formula  system  method  remark  result
a free-standing (111) film of 5 cation layers cut from rhombohedral (R3) HfO2  indexed on a 5.1 × 5.1 × 5.1 Å cell, in-plane lattice relaxed, with areas as cut, bare, faces named by its polarization as cut  PBEsol on r²SCAN+rVV10 geometries  not checked against measurements; the film left that phase as it relaxed, and what it became depends on the search  slab energy in excess of the bulk crystal divided by the total area of both surfaces 0.935 J m-2; relative energy with the bulk monoclinic (P21/c) phase set to zero 449.6 meV per cation; E_vac(P+ face) − E_vac(P− face) -2.18 eV
freestanding Hf0.5Zr0.5O2 membrane with (001) faces and 6 cation layers, derived from the monoclinic P21/c polymorph  ordered in alternate Hf and Zr planes, lattice relaxed in the film plane, areas from the initial cut, zero adsorbate coverage  PBEsol on r²SCAN+rVV10 geometries  not checked against measurements; the film left that phase as it relaxed, and what it became depends on the search  slab energy in excess of the bulk crystal divided by the total area of both surfaces 1.125 J m-2; relative energy with the bulk monoclinic (P21/c) phase set to zero 311.4 meV per cation; vacuum-level difference ΔE_vac between the two sides (absolute value) 0.00 eV